First-principles data

PBEsol run on tetragonal Mg4CsPAs2 in P4/mmm, under biaxial strain of +1% in the (100) plane (remark: doubtful) finished: ε∞ (isotropic average) = 7.375, mean long-wavelength refractive index = 2.716
HSE06 run on WPtHg in P4/nmm, on the lattice of WPtAg (remark: without LO-TO splitting) finished: highest optical phonon frequency at Γ = 239 cm⁻¹
r²SCAN run on Cu3PSSe3 in Cm finished: lowest ω_opt(Γ) (< 0 if imaginary) = 57.41 cm⁻¹
PET-OMAD-S (machine-learned potential) run on In3GaN4 in P-43m finished: average volume per atom = 14.4 A^3/atom
r2SCAN+D4 run on trigonal ordered Ba0.5Sr0.5Al2O4 in P-31m finished: me* = 0.41 m₀
r²SCAN run on Ti2CuPb in P4/mmm (remark: without LO-TO splitting) finished: highest optical phonon frequency at Γ = 286 cm⁻¹
HSE06 run on tetragonal WFr2OCl5 in I4mm, under biaxial strain of +2% in the (001) plane finished: calculated bandgap energy = 0.00 eV
r²SCAN run on orthorhombic ordered Ga0.5Al0.5P0.25As0.75 in Fmm2, +1.5% biaxial (001) strain at constant perpendicular cell length finished: calculated bandgap energy = 1.50 eV
LDA run on cadmium silicon diphosphide chalcopyrite finished: formation energy per atom = -0.22 eV per atom; vs experiment: formation enthalpy -108.8 kJ/mol, or -0.2819 eV/atom
PBEsol run on trigonal AlGaTlP3 in P3m1 finished: calculated smallest direct gap = 0.498 eV
TM run on tetragonal Tl2GaZr in I4/mmm finished: near-Fermi-level density of states (DOS, window half-width ≈ 0.2 eV) = 0.329 states/eV per atom, mean magnitude of the group velocity on the Fermi surface = 7.049 10⁵ m/s
r²SCAN run on tetragonal MoW2VSi8 in P4/mmm finished: e-ph resistivity at room temperature (I ∥ ab) = 20.50 μΩ-cm, phonon-limited resistivity along the c axis at room temperature = 57.70 μΩ-cm, EPC constant λ = 0.186, electron mean free path (EMFP) at room temperature = 14.06 nm